DFT results

Crystal; Space group; Functional; Bulk modulus B [GPa]
cubic Sn4Pt4Hf3Sc; P-43m; r2SCAN; 143
orthorhombic SnZnN2; Pna21; r2SCAN; 151
tetragonal Ni10KSi5; P4/m; r2SCAN; 65
thiospinel Rh2FeS4; -; r²SCAN+rVV10; 109
tetragonal PbTlPt; P4/nmm; r²SCAN+rVV10; 79
Ir2Sn3; P63/mmc; r2SCAN; 147
triclinic MoTe7S4O27F; P1; r²SCAN+rVV10; 34
Fe3Ga2; C2/m; r2SCAN; 143
hexagonal Ti2HfN3; P63/mmc; r2SCAN; 287
rhombohedral V2AlO4; R-3m; r2SCAN; 216
tetragonal TaS; I41md; r²SCAN+rVV10; 216
cubic GaNiLi2; F-43m; PBEsol; 74
cubic PdAs3; Im-3; PBEsol; 102
orthorhombic AlGaSiO5; Pnma; r2SCAN; 168
orthorhombic Nb2HfC3; Immm; r2SCAN; 291
tetragonal Cu3As; I4/mmm; r2SCAN; 134
tetragonal PrSi2; I41/amd; r2SCAN; 84
cubic Eu3Li3Te2O12; Ia-3d; r2SCAN; 124
tetragonal VTi2Si2; P4/mbm; PBEsol; 168
rhombohedral Os3CoSi4; R3; r2SCAN; 234
tetragonal MoSiSb; P4/nmm; r2SCAN; 138
tetragonal Sn3AuSe2; I4/mmm; r²SCAN+rVV10; 64
monoclinic Ti2Hf5NaSi7Te7; C2/c; r2SCAN; 35
rhombohedral Ga2Se2S; R3m; r²SCAN+rVV10; 41